First-principles data

α-AlF3(01-12), six-coordinated site, reaction Al(HCOO)* + 2 F* → Al vacancy + AlF2(HCOO)(g) at a top Al atom (originally bonded to 6 F), 1.92 nm² surface cell; RPBE//r²SCAN+rVV10 (remark: not checked against measurements); desorption energy of the etching product: 3.63 eV